Calculated properties

When the reaction Si(CH3)3(OC(CF3)(CHC(CF3)(O)))* → Si(CH3)2(OC(CF3)(CHC(CF3)(O)))* + CH3* on Ir(111) is calculated with harmonic transition-state theory on RPBE//rev-vdW-DF2 (remark: the reactant is unbound in this method, so this means little), the log10 of the forward rate constant in s⁻¹ (200 °C) is -2.5, the log10 of the forward rate constant in s⁻¹ (300 °C) is 0.0 and the log10 of the forward rate constant in s⁻¹ (400 °C) is 1.8.